First-principles data

A surface Hf atom (bonded to 6 O, and to N of the adsorbate; 1.3 Å below the adsorbate-free surface's top heavy atom; one of 3 alike) beside the adsorbed product of the step ZrCp(NMe2)3 → Zr(C5H5)(NMe2)2* + NMe2* on pristine monoclinic HfO₂(1̄11) (adsorbed at an areal density of 0.76/nm²) was studied in HSE06 ΔSCF on r²SCAN+rVV10 geometries (remark: its lab check passed, but had no case like this; its calibration, in a metal, may not carry over; the product may have lower forms; less sure for a transition metal in a compound), where its core-level Hf 4f7/2 binding energy (from the vacuum level of the adsorbate-free surface, calibrated to one measured line) equals 21.54 eV.